monoclinic KScHfSnO$_6$ in Pm, #6 by PBEsol (remark: doubtful: it includes the strain energy of another functional's geometry) -> mixing enthalpy with respect to Pmm2 KScSn$_2$O$_6$ and Pmm2 KScHf$_2$O$_6$ -4.064 meV per atom